Simulation summary

According to RPBE, Zn interface diffusion at the Cu(111) ∥ α-quartz SiO2(0001) CSL interface (O-terminated) (matched at 4:1 surface cells, rotated by 0°, SiO2 strained by 2.8% and 2.8%) (remark: the same calculation in r2SCAN missed its lab check; an idealized interface) has a migration energy of the substitutional zinc–copper vacancy complex along [-101] of 1.06 eV and a migration energy of the substitutional zinc–copper vacancy complex along [1-21] of 1.06 eV.